Computed values

MgZr3C2N2 (R-3m), dilute Cu solute
functional: r2SCAN meta-GGA
solution energy of Cu: 2.12 eV
solution energy of Cu at the solubility limit: 2.25 eV
lattice volume change per dissolved copper atom: 6.3 Å³
heat of solution at saturation minus that from the element: 0.14 eV

Sn₂GaIr (No. 64)
functional: r2SCAN meta-GGA
total magnetic moment per atom: 0.0 μB/atom

Os₂SmSi₂ (No. 139)
functional: r2SCAN meta-GGA
remark: 4f moments left out
total magnetic moment per atom: 0.0 μB/atom

Sc₂BaSe₄ (No. 62)
functional: r2SCAN+rVV10
E_form: -2.1 eV/atom

Rb2GdScO4 (P-31m)
functional: r2SCAN+rVV10
average volume per atom: 16 Å^3/atom

Hf₂TlN₃ (No. 164)
functional: HSE06 hybrid DFT
calculated direct band gap: 1.74 eV

Cd₂PCl (No. 33)
functional: r2SCAN+rVV10
total magnetic moment per atom: 0.0 μB/atom

In6S7 (P21/m)
functional: HSE06 with spin-orbit coupling where it matters, averaged at 300 K, over all directions
average hole effective mass (HSE06): 0.50 m_e

CoSc2O4 (Fd-3m)
functional: r2SCAN+U+rVV10
bulk modulus B: 168 GPa

MoRhTe₄ (No. 31)
functional: r2SCAN+D4
average volume per atom: 26 Å^3/atom

rhombohedral GeSe
functional: DD-r2SCANH with spin-orbit coupling
calculated electronic band gap: 0.6 eV
experiment: GeSe (orthorhombic, Pnma): band gap 1.16 eV

Ru₄PrCsSiAs₃ (No. 99)
functional: r2SCAN meta-GGA
weighted surface energy γ̄ (Wulff shape): 0.69 J/m2
percentage of total facet area from the dominant form in the equilibrium morphology: 64 %
flatness of the equilibrium crystal shape: 3.92
elongation of the Wulff polyhedron: 1
equilibrium morphology sphericity: 0.69
formation energy of a 5 nm nanoparticle: -0.557 eV/atom